We ran GGA-PBEsol on Ca2PI (space group P3m1, trigonal) (remark: without LO-TO splitting) and found that its highest zone-center phonon frequency is 258 cm-1.
We ran rVV10 on C10H4N2S2 (space group P-1, triclinic) (remark: without LO-TO splitting) and found that its highest zone-center phonon frequency is 3134 cm-1.
When Ti5Fe3 (space group Cmmm, orthorhombic) is calculated with LDA (remark: without LO-TO splitting), the highest zone-center phonon frequency is 331 cm-1.
When KSnP (space group P63mc, hexagonal) is calculated with GGA-PBEsol (remark: without LO-TO splitting), the highest zone-center phonon frequency is 310 cm-1.